compound  symmetry  case  functional  remark  net p spin on the atom (in its PAW sphere) [electrons]
baddeleyite-type hafnium oxide  -  N_O-Si_Hf, charge 0, spin 1/2, on the O site with 4 Hf at a mean 2.20 Å, about C1 symmetry, nucleus: O with 3 Hf at 2.06 to 2.15 Å, 2.39 Å from the atom with the most spin  HSE06 hybrid DFT  this charge is never the stable one  0.128
α-quartz silica  P3221  Sn_Si defect, charge -1, spin 1/2, about C1 symmetry, nucleus: O with 2 Si at 1.60 to 1.64 Å, 3.31 Å from the atom with the most spin  HSE06 hybrid DFT  a lower, rearranged state exists  0.005
alpha-alumina  R-3c  Ga_Al defect, charge +1, spin 1/2, about C1 symmetry, nucleus: O with 3 Al at 1.85 to 2.03 Å, with the most spin  HSE06 hybrid DFT  -  0.497
β-silicon nitride  -  C_i defect, charge -1, spin 1/2, about Cs symmetry, nucleus: N with 1 C at 1.47 Å and 1 Si at 1.90 Å, part of the defect and with the most spin  HSE06 hybrid DFT  -  0.529